DFT results

Within DFT-r2SCAN, a Ga atom (with a share of the trapped electrons; neighbours O at 1.84, 1.87 and 1.90 Å; nearest metal In at 2.61 Å; 1.88 Å from the defect) at an O vacancy (charge 0; the missing O was bonded to 2 In and 1 Ga; nearest metals In at 1.5 Å, Ga at 1.9 Å, Zn at 3.0 Å, In at 3.1 Å and Ga at 3.4 Å) in InGaZnO4 (amorphous, low density, 4.75 g/cm³) (remark: such values missed their lab check; a learned potential made the glass; includes a lasting rearrangement of the glass) is found to have a nuclear quadrupole coupling constant C_Q of ⁷¹Ga of 10.1 MHz and a quadrupolar asymmetry parameter ηQ of 0.70.

A Ga atom (bonded to 4 O and 1 H; to 5 O without the defect; 1.97 Å from the defect) at an O vacancy holding two H (charge 0; as two H on metals; the missing O was bonded to 4 Ga; nearest metals Ga at 1.8 Å, Ga at 2.1 Å, Ga at 2.2 Å, Ga at 2.3 Å and Ga at 3.2 Å) in Ga2O3 (amorphous) was studied in HSE06 on r2SCAN geometries (remark: such values missed their lab check; a learned potential made the glass), where its nuclear quadrupole coupling constant C_Q of ⁷¹Ga equals 15.7 MHz.

A Ga atom (bonded to 4 O; 3.32 Å from the defect) at an O vacancy (charge 0; the missing O was bonded to 2 Ga and 2 Zn; nearest metals Ga at 1.5 Å, Ga at 1.7 Å, Zn at 2.5 Å, Zn at 2.6 Å and Ga at 3.3 Å) in amorphous Ga-Zn oxide (Ga:Zn = 5:1) was studied in HSE06 on r2SCAN geometries (remark: such values missed their lab check; a learned potential made the glass), where its nuclear quadrupole coupling constant C_Q of ⁷¹Ga equals 20.1 MHz.

A Ga atom (bonded to 4 O; 3.55 Å from the defect) at an O vacancy holding one H (charge +1; as H on metal; the missing O was bonded to 2 Ga and 1 Zn; nearest metals Ga at 1.8 Å, Zn at 1.9 Å, Ga at 2.6 Å, Ga at 2.7 Å and Ga at 3.7 Å) in a-In–Ga–Zn–O with cation ratio In:Ga:Zn = 2:1:1 was studied in LAK on r2SCAN geometries (remark: such values missed their lab check; a learned potential made the glass), where its nuclear quadrupole coupling constant C_Q of ⁷¹Ga equals 18.4 MHz.

A Ga atom (bonded to 4 O; 3.17 Å from the defect) at an O vacancy (charge +2; the missing O was bonded to 1 In, 2 Ga and 1 Zn; nearest metals In at 2.2 Å, Ga at 2.2 Å, Ga at 2.4 Å, Zn at 3.1 Å and Ga at 3.2 Å) in a-In–Ga–Zn–O with cation ratio In:Ga:Zn = 4:2:3 was studied in DFT-r2SCAN (remark: such values missed their lab check; a learned potential made the glass; the structure isn't a minimum in HSE06), where its nuclear quadrupole coupling constant C_Q of ⁷¹Ga equals 29.1 MHz and its quadrupolar asymmetry parameter ηQ equals 0.59.

Within DFT-r2SCAN, a Ga atom (bonded to 5 O; to 4 O without the defect; 3.48 Å from the defect) at interstitial H (charge +1; as a hydroxyl; nearest metals Zn at 2.5 Å, In at 2.5 Å, Ga at 2.5 Å, Zn at 2.6 Å and In at 2.7 Å) in a-In–Ga–Zn–O with cation ratio In:Ga:Zn = 1:3:2 (remark: such values missed their lab check; a learned potential made the glass) is found to have a nuclear quadrupole coupling constant C_Q of ⁷¹Ga of 6.4 MHz and a quadrupolar asymmetry parameter ηQ of 0.23.